First-principles data

Calculations on Sc3RhGaAl2SnGe [Ima2] with rev-vdW-DF2 (remark: doubtful: it includes the strain energy of another functional's geometry) yield a relative energy vs. Pm ordering of 1.940 meV atom⁻¹.